Calculated properties

monoclinic ordered BeSiP1.5As0.5 [C2, No. 5]
functional: DFT-r2SCAN
remark: without LO-TO splitting
ω_max(Γ): 586 1/cm

monoclinic HSbS2 [C2/m, No. 12], +2.4% biaxial strain in the (010) plane
functional: rVV10
remark: without LO-TO splitting
ω_max(Γ): 2498 1/cm

tetragonal NbRu2 [I4/mmm, No. 139]
functional: DFT-PBEsol
remark: without LO-TO splitting
ω_max(Γ): 234 1/cm

rhombohedral NbBSe [R-3m, No. 166], +1.5% uniaxial strain along [1-100], other dimensions held
functional: rVV10
remark: without LO-TO splitting
ω_max(Γ): 623 1/cm

BaSrRhNiO6 [F-43m]
functional: DFT-PBEsol
remark: doubtful; without LO-TO splitting
ω_max(Γ): 543 1/cm

chalcopyrite MgSiAs2 [I-42d], +1.5% biaxial strain in the (001) plane
functional: DFT (LDA)
remark: without LO-TO splitting
ω_max(Γ): 393 1/cm

AlInSbBi [Pmm2], -2.4% biaxial strain in the (010) plane, other dimensions held
functional: DFT-PBEsol
remark: without LO-TO splitting
ω_max(Γ): 306 1/cm

monoclinic CuMgBi [C2/m, No. 12]
functional: PET-OMat-S (machine-learned potential)
remark: without LO-TO splitting
ω_max(Γ): 251 1/cm

Mg2Zn5S5Te2 [R3m]
functional: DFT-PBEsol
remark: without LO-TO splitting
ω_max(Γ): 388 1/cm

tetragonal Nb2MoZn [P4/mmm, No. 123]
functional: BLYP
remark: without LO-TO splitting
ω_max(Γ): 225 1/cm

La2NiZn [Amm2], at 3 GPa
functional: PET-OMat-S (machine-learned potential)
remark: without LO-TO splitting
ω_max(Γ): 182 1/cm

tetragonal Pd2CuSn [I4/mmm, No. 139], -3% biaxial strain in the (010) plane
functional: MACE-MPA-0 (machine-learned potential)
remark: without LO-TO splitting
ω_max(Γ): 182 1/cm

Ba2SrSnSe3S [Pm]
functional: PET-MAD-S 1.6 (machine-learned potential)
remark: without LO-TO splitting
ω_max(Γ): 204 1/cm

orthorhombic Co6Zn3Si2Ge [Cmmm, No. 65], +2% biaxial strain in the (001) plane
functional: SevenNet-0 (machine-learned potential)
remark: without LO-TO splitting
ω_max(Γ): 337 1/cm

tetragonal HfV2In4 [I4/mmm, No. 139]
functional: DFT-PBEsol
remark: without LO-TO splitting
ω_max(Γ): 265 1/cm

rhombohedral BaZnS2 [R-3m, No. 166]
functional: DFT-PBEsol
remark: without LO-TO splitting
ω_max(Γ): 474 1/cm

GeAs2 [Pa-3]
functional: DFT (LDA)
remark: without LO-TO splitting
ω_max(Γ): 251 1/cm

orthorhombic Cs2HgClBr3 [Immm, No. 71], -1% biaxial strain in the (100) plane
functional: DFT-r2SCAN
remark: without LO-TO splitting
ω_max(Γ): 171 1/cm

monoclinic Zr2Te3SeCl4 [Cm, No. 8]
functional: PET-MAD-S 1.6 (machine-learned potential)
remark: without LO-TO splitting
ω_max(Γ): 272 1/cm

LiLu2NbO6 [R3], on the lattice of LiSc2NbO6
functional: DFT-r2SCAN
remark: without LO-TO splitting
ω_max(Γ): 759 1/cm

orthorhombic In3PAs2 [Imm2, No. 44]
functional: DFT-PBEsol
remark: without LO-TO splitting
ω_max(Γ): 306 1/cm

cubic Ti3Pt [Pm-3n, No. 223]
functional: DFT-PBEsol
remark: without LO-TO splitting
ω_max(Γ): 312 1/cm

tetragonal LaPdMnGe2 [I-4m2, No. 119], at 10 GPa
functional: DFT-HSE06
remark: doubtful; without LO-TO splitting
ω_max(Γ): 270 1/cm

orthorhombic SrCu [Cmcm, No. 63]
functional: BEEF-vdW
remark: without LO-TO splitting
ω_max(Γ): 122 1/cm